Computed values

Compound & Space group & experimental value & Method & Formation enthalpy [eV/atom] \\
\hline
gadolinium(III) oxide & Ia$\bar{3}$ & formation enthalpy -434 kcal/mol & hybrid DFT (HSE06) & -3.56 \\